Simulation summary

DFT-r2SCAN gives Rb3Nb2V3O14 (P31m) a formation energy per atom of -2.58 eV/atom.

DFT-PBEsol gives H4LaPd (Cmcm, #63) a formation energy per atom of -0.58 eV/atom.

r2SCAN+rVV10 predicts that F6MgSn (R-3, #148) has a formation energy per atom of -3.21 eV/atom.

DFT-r2SCAN predicts that SnS (P213) has a formation energy per atom of -0.46 eV/atom. Experimentally, SnS (Pnma) has a formation enthalpy of -100.42 kJ/mol (298 K).

r2SCAN+rVV10 gives F6NaP (P6_322, #182) a formation energy per atom of -2.96 eV/atom.

DFT-r2SCAN predicts that Sr(HCO2)(OH) (P-1) has a formation energy per atom of -1.68 eV/atom.

DFT-HSE06 gives NaCuHfSe3 (Cmcm) a formation energy per atom of -1.21 eV/atom.

r2SCAN+rVV10 gives Cl4Nb2Se3 (P1, #1) a formation energy per atom of -1.25 eV/atom.

DFT-PBEsol predicts that As2HNa5 (P4mm, #99) has a formation energy per atom of -0.34 eV/atom.

r2SCAN+rVV10 predicts that Ge2N3Na (Cmc2_1, #36) has a formation energy per atom of -0.40 eV/atom.

DFT-r2SCAN gives IrLi3Pd2 (P-6m2, #187) a formation energy per atom of -0.35 eV/atom.

r2SCAN+rVV10 predicts that BiGdS3 (R3c, #161) has a formation energy per atom of -1.36 eV/atom.

HSE06+D3 gives CdH3IN (R-3m, #166) a formation energy per atom of -0.39 eV/atom.

r2SCAN+rVV10 predicts that Gd2SnO2Cl4 (P4mm) has a formation energy per atom of -2.60 eV/atom.

r2SCAN+rVV10 gives FeB-type LaSi (Pnma) a formation energy per atom of -0.81 eV/atom. In experiments on it, the formation enthalpy is -130 kJ/mol (298 K).

DFT-r2SCAN predicts that CaMgO6Ti2 (R3, #146) has a formation energy per atom of -3.30 eV/atom.